{"formula": "rhombohedral La₃Mg₇In₂", "sg": "R3̄m", "xc": "DFT-r2SCAN", "average volume of lanthanum atoms by Bader partitioning [Å3]": 30.8, "average volume of magnesium atoms by Bader partitioning [Å3]": 19.7, "average volume of indium atoms by Bader partitioning [Å3]": 47.9}